Calculated properties

formula, symmetry, theory, remark, result
InNi4Ga3, R-3m, PBEsol, -, volume 12.7 Å³ per atom
HgMgS2, R3m, PET-OMAD-S (machine-learned potential), without LO-TO splitting, highest zone-center phonon 327 cm⁻¹